formula & symmetry & system & observed & functional & remark & result \\
\hline
Cd$_3$Se$_2$S & Cmc2$_1$, no. 36 & - & - & HSE06@PBE & - & computed bandgap 1.60 eV \\
FeNi$_2$Br$_6$ & C2/m, no. 12 & ultrathin sheet, 2L & - & rev-vdW-DF2 & - & magnetic moment 0.89 μB per atom \\
TaTe$_4$ (100) & P4/mcc, no. 124 & slab thickness = 6.6 Å & - & DFT (PBE) & - & work function Φ 4.77 eV \\
MgAl$_2$ & P$\bar{3}$m1, no. 164 & Mg$_\text{i}^{0}$ defect, 24-atom supercell, Al-rich conditions & - & DFT (PBEsol) & - & ΔE$_f$ 3.12 eV \\
SiGe & Iba2 & - & - & rVV10 & doubtful: it includes the strain energy of another functional's geometry & ΔE$_f$ 0.20 eV/atom \\
LiGaO$_2$ (100) & Pna2$_1$, no. 33 & slab thickness = 13.5 Å & - & DFT (PBEsol) & - & ionisation energy 5.73 eV \\
4H-SnS$_2$ & - & ultrathin sheet, 3L & SnS2 (P-3m1): electron affinity 4.24 eV & HSE06 hybrid DFT & - & electron affinity χ 5.06 eV \\
InGa$_2$N$_3$ & P3m1, no. 156 & Si$_\text{Ga}$ defect (site 1 of 4), 1 out of 12 & - & DFT (PBE) & doubtful: it includes the strain energy of another functional's geometry & substitutional energy -0.30 eV \\